At the DFT (r2SCAN) level, aluminum substituted for silicon at the (101) twin boundary in MnP-structured NiSi (areal solute density 1.98 atoms/nm²) (remark: a lower structure may exist) shows a minimum Al-Ni distance of 2.39 Å, a minimum Al-Si distance of 2.71 Å, a net atomic charge of the Al solute from Bader analysis of 1.95 e and a normal expansion relative to the clean grain boundary of 0.02 Å.